Computed values

| formula | symmetry | case | functional | Bader charge of the N atom (defect charge -1) [e] | Bader charge of the N atom (defect charge -3) [e] |
|---|---|---|---|---|---|
| rhombohedral Sb2Te3 | R-3m | point defect N_i | r²SCAN+rVV10 | -1.46 | -1.49 |